First-principles data

When Al(Mg) in cubic magnesia [Fm-3m] (charge state +1) is calculated with r²SCAN + T-matrix (remark: not checked against measurements; the defect's scattering is probably a little low; a charged defect's resonance can depend on the cell's size), the f_res,min from the phonon scattering phase shifts, sharp or broad resonance is 10 THz.

We ran r²SCAN + T-matrix on H(i) in wurtzite gallium(III) nitride (charge state +1) (remark: not checked against measurements; the defect's scattering is probably a little low; a charged defect's resonance can depend on the cell's size; rough, as an atom is too loosely held to be harmonic) and found that its f_res,min from the phonon scattering phase shifts, sharp or broad resonance is 2.8 THz.

When La(Ge) in zinc-blende Ge0.5Si0.5 (ordered model, q = -1, La relaxed off-site, interstitial–vacancy-like geometry) is calculated with HSE06 (partly with r²SCAN force constants) + T-matrix (remark: not checked against measurements; from a small supercell, whose images affect the defect strongly; the real, disordered material conducts heat much less well; rough, as an atom is too loosely held to be harmonic), the f_res,min from the phonon scattering phase shifts, sharp or broad resonance is 0.94 THz.

We ran r²SCAN + T-matrix on Zr(B) in zinc-blende boron arsenide (relaxed off-site Zr configuration, +1 charge state) (remark: not checked against measurements) and found that its f_res,min from the phonon scattering phase shifts, sharp or broad resonance is 3.3 THz.

When Ge(Si) in beta-silicon nitride (-2 charge state, Ge relaxes to an interstitial-like position next to the vacated site) is calculated with r²SCAN + T-matrix (remark: not checked against measurements; the defect's scattering is probably a little low; a charged defect's resonance can depend on the cell's size; this method makes the pure crystal's conductivity far too high), the f_res,min from the phonon scattering phase shifts, sharp or broad resonance is 4.1 THz.

When interstitial N in 4H-SiC [P63mc] (4H polytype, charge -1) is calculated with r²SCAN + T-matrix (remark: not checked against measurements; the defect's scattering is probably a little low; a charged defect's resonance can depend on the cell's size), the f_res,min from the phonon scattering phase shifts, sharp or broad resonance is 4.9 THz.

When Sb(Ga) in corundum-type gallia (charge state +2) is calculated with r²SCAN + T-matrix (remark: not checked against measurements; the defect's scattering is probably a little low; a charged defect's resonance can depend on the cell's size), the f_res,min from the phonon scattering phase shifts, sharp or broad resonance is 4.1 THz.

We ran HSE06 (partly with r²SCAN force constants) + T-matrix on Ir(C) in diamond (carbon) (charge state +1) (remark: not checked against measurements; from a small supercell, whose images affect the defect strongly) and found that its f_res,min from the phonon scattering phase shifts, sharp or broad resonance is 5.0 THz.